compound; symmetry; case; theory; result
CoNiAl2; #225; cell parameters taken from NiAgAl2; PBEsol+SOC; "near-Fermi-level density of states (DOS, window half-width ≈ 0.2 eV) 0.626 states/eV per atom; largest atomic spin magnetic moment 0.717 μB; max. abs. orbital moment on a single atom 0.046 μB"
ZrAgZn; #189; -; N12; near-Fermi-level density of states (DOS, window half-width ≈ 0.2 eV) 0.835 states/eV per atom
Ti3Mo2C2N3; R3m; -; AM05; near-Fermi-level density of states (DOS, window half-width ≈ 0.2 eV) 0.445 states/eV per atom
VTiTaC3; #44; -; r2SCAN meta-GGA; near-Fermi-level density of states (DOS, window half-width ≈ 0.2 eV) 0.373 states/eV per atom
PbTe; Pm-3m; at 4.5 GPa; BEEF-vdW; "near-Fermi-level density of states (DOS, window half-width ≈ 0.2 eV) 0.620 states/eV per atom; mean magnitude of the group velocity on the Fermi surface 6.361 10⁵ m/s"
Mn2FeCo; #44; -; SOGGA; "near-Fermi-level density of states (DOS, window half-width ≈ 0.2 eV) 1.229 states/eV per atom; mean magnitude of the group velocity on the Fermi surface 2.224 10⁵ m/s; spin polarisation in the vicinity of the Fermi level 35.43 %; largest atomic spin magnetic moment 2.099 μB"
Hf2TiCrN4; Pmm2; +1.6% biaxial strain in the (100) plane; DFT-LDA; "near-Fermi-level density of states (DOS, window half-width ≈ 0.2 eV) 0.396 states/eV per atom; spin polarisation in the vicinity of the Fermi level -2.35 %; largest atomic spin magnetic moment 1.855 μB"
Nb2PtPd3; #25; -1.5% (100) biaxial strain; r2SCAN-L; near-Fermi-level density of states (DOS, window half-width ≈ 0.2 eV) 0.629 states/eV per atom
AgZnGa2; #63; -; HISS; near-Fermi-level density of states (DOS, window half-width ≈ 0.2 eV) 0.250 states/eV per atom
Mo2AlN; P63/mmc; -; mBEEF; near-Fermi-level density of states (DOS, window half-width ≈ 0.2 eV) 0.655 states/eV per atom
HfNbS3Te; P3m1; +1.5% uniaxial strain along [1-100]; MS-B86bl; near-Fermi-level density of states (DOS, window half-width ≈ 0.2 eV) 0.524 states/eV per atom
HfTa6Nb2; #164; -; r2SCAN meta-GGA; near-Fermi-level density of states (DOS, window half-width ≈ 0.2 eV) 1.288 states/eV per atom
Cu3Sn; #194; strained +4.5% in shear between [0001] and [11-20]; DFT (PBEsol); "near-Fermi-level density of states (DOS, window half-width ≈ 0.2 eV) 0.282 states/eV per atom; strain energy per atom 5.772 meV/atom; shear stress σs 2.858 GPa"
TaCrW2C3; R3m; on the lattice of TaNbW2C3; DFT (PBEsol); near-Fermi-level density of states (DOS, window half-width ≈ 0.2 eV) 0.656 states/eV per atom
MnFe2Si3; Cmmm; -; HSE12s; "near-Fermi-level density of states (DOS, window half-width ≈ 0.2 eV) 0.352 states/eV per atom; spin polarisation in the vicinity of the Fermi level 16.80 %; largest atomic spin magnetic moment 3.240 μB"
In3P2Sb; #139; P = 1 GPa; HSE06 hybrid DFT; near-Fermi-level density of states (DOS, window half-width ≈ 0.2 eV) 0.389 states/eV per atom